CuGaHf<sub>4</sub> [P4/mcc, no. 124]
functional: r2SCAN+SOC
density of states within about 0.4 eV of the Fermi level: 1.052 states/eV per atom

Li<sub>2</sub>RaS<sub>4</sub>Si [I-42m, no. 121]
functional: PBEsol
bulk modulus: 44 GPa

Ga5PAs2Sb2 [Cm], (010) surface, 8.2 Å film
functional: PBEsol
ionization energy: 4.86 eV

InPd<sub>2</sub>Y<sub>2</sub> [P4/mbm, no. 127], (100) surface, 3.8 Å film
functional: HISS
remark: doubtful
density of states within about 0.2 eV of the Fermi level: 0.653 states/eV per atom

Au<sub>2</sub>PdTi [Pmmn, no. 59]
functional: PBEsol
formation energy: -0.50 eV/atom

Pt2Pd8Sn [C2/m], (001) surface, 11.9 Å film
functional: optB88-vdW
density of states within about 0.2 eV of the Fermi level: 1.419 states/eV per atom

ordered MgPbS<sub>1.5</sub>Se<sub>0.5</sub> [Pm, no. 6], Se<sub>S</sub><sup>0</sup> center (site 3 of 3), 32-atom cell
functional: HSE06
theoretical widest gap near the Fermi level: 1.269 eV
theoretical gap between filled and empty levels: 1.269 eV

ordered CaCuAs<sub>0.5</sub>Sb<sub>0.5</sub> [P-6m2, no. 187], V<sub>Cu</sub><sup>0</sup> center (next to 3 As), 24-atom cell, from the pure elements
functional: MACE-MPA-0 (machine-learned potential)
formation energy: 0.08 eV

Ta2Mo2S7Te [P3m1], neutral S vacancy (site 7 of 7), 36-atom cell, from the pure elements
functional: PET-OMat-S (machine-learned potential)
remark: doubtful: it includes the strain energy of another functional's geometry
formation energy: 3.10 eV

Ti4Ru2Fe4Ir2ZnGa3 [Fmm2]
functional: MACE-MPA-0 (machine-learned potential)
formation energy: -0.48 eV/atom

Ba<sub>5</sub>In<sub>4</sub>Mg<sub>4</sub> [P-1, no. 2], H<sub>i</sub><sup>0</sup> center, 26-atom cell
functional: HSE06
density of states within about 0.4 eV of the Fermi level: 0.662 states/eV per atom

ordered Mg<sub>0.5</sub>Zn<sub>0.5</sub>S [I-42d, no. 122], (110) surface, 7.8 Å film
functional: PBEsol
electron affinity: 3.40 eV

AgAuHfZr [P4mm, no. 99], Zr<sub>Hf</sub><sup>0</sup> center, 32-atom cell
functional: LDA
density of states within about 0.4 eV of the Fermi level: 0.529 states/eV per atom

Hf3ZrCN2 [R3m], (11-20) surface, 8.0 Å film
functional: HSE06
work function: 3.38 eV

CuMgP [P-62m, no. 189], (10-10) surface, 5.4 Å film
functional: r2SCAN
surface energy: 1.22 J/m2

Ir<sub>2</sub>MnNi<sub>6</sub> [P-1, no. 2], (100) surface, 8.6 Å film
functional: HSE06
remark: not the ground state
density of states within about 0.2 eV of the Fermi level: 0.316 states/eV per atom
spin polarisation near the Fermi level: -19.45 %
largest spin moment on one atom: 4.067 μB

Ca<sub>4</sub>Se<sub>5</sub>Y [I4/m, no. 87], (100) surface, 9.2 Å film
functional: HSE06
remark: doubtful: it includes the strain energy of another functional's geometry
surface energy: 0.67 J/m2

BaCu<sub>2</sub>O<sub>2</sub> [I4<sub>1</sub>/amd, no. 141], Pb<sub>Cu</sub> center, 1 in 12
functional: r2SCAN+rVV10
remark: doubtful
net spin moment of the cell: 0.334 μB
largest spin moment on one atom: 0.051 μB

ordered GeS<sub>0.5</sub>Se<sub>0.5</sub>, V<sub>Se</sub><sup>0</sup> center in a sheet, 32-atom cell
functional: LDA
theoretical widest gap near the Fermi level: 0.690 eV
theoretical gap between filled and empty levels: 0.690 eV

AgAs<sub>2</sub>In<sub>3</sub>S<sub>2</sub> [P-4m2, no. 115], V<sub>In</sub><sup>0</sup> center (next to 2 As and 2 S), 32-atom cell, from the pure elements
functional: PET-OMat-S (machine-learned potential)
formation energy: 3.39 eV

La2MoO6 [P21/c], neutral La interstitial, 36-atom cell
functional: PBEsol
remark: doubtful: the cell isn't fully relaxed
net spin moment of the cell: 1 μB
largest spin moment on one atom: 0.430 μB

CrHfP [Pnma, no. 62], (001) surface, 7.5 Å film
functional: PBEsol
work function: 4.08 eV

C<sub>3</sub>OSc<sub>8</sub> [R-3m, no. 166], Zr<sub>Sc</sub> center (next to 3 C), 1 in 16
functional: OFR2
density of states within about 0.4 eV of the Fermi level: 0.645 states/eV per atom

NiZr<sub>3</sub> [Cmcm, no. 63], Zn<sub>Ni</sub> center, 1 in 6
functional: r2SCAN
substitution energy: 0.71 eV

Y2Ni2Se [R-3m], (11-20) surface, 7.8 Å film
functional: PBEsol+DMFT
largest lasting moment of a d shell in the paramagnet: 0.094 μB
largest instantaneous moment of a d shell: 1.016 μB
mass enhancement of the quasiparticles: 1.230

ordered Mg<sub>0.375</sub>Zn<sub>0.625</sub>O [Pm, no. 6]
functional: PBEsol
formation energy: -1.94 eV/atom

CuInPd<sub>4</sub> [C2/m, no. 12], Pt<sub>Pd</sub> center (next to 2 Cu, 3 In and 7 Pd), 1 in 24
functional: r2SCAN
lattice constant a: 8.866 Å
lattice constant b: 3.816 Å
lattice constant c: 5.657 Å
mean distance from the doped site to its 12 nearest neighbours: 2.791 Å
change in volume per atom: 0.086 %

ordered Sr<sub>0.8</sub>Ca<sub>0.2</sub>O [I4/m, no. 87], (110) surface, 5.6 Å film
functional: HSE06
theoretical smallest direct gap: 3.035 eV

ordered In<sub>0.5</sub>Ga<sub>0.5</sub>Sb [Pmn2<sub>1</sub>, no. 31], Hg<sub>In</sub> center (site 2 of 2), 1 in 8
functional: r2SCAN
remark: doubtful
substitution energy: 0.88 eV

AgInS<sub>2</sub> [Pna2<sub>1</sub>, no. 33], (100) surface, 10.5 Å film
functional: HSEsol
ionization energy: 6.37 eV

AgF<sub>5</sub>HSb [I4mm, no. 107]
functional: PBEsol
remark: doubtful: the cell and its end members may not have kept one structure
energy of mixing from AgSbF6 and AgSbH6 in the Fm-3m structure: -31.89 meV/atom

BaCuMnSe<sub>3</sub> [Cmcm, no. 63], (110) surface, 3.8 Å film
functional: r2SCAN+rVV10
largest spin moment on one atom: 4.103 μB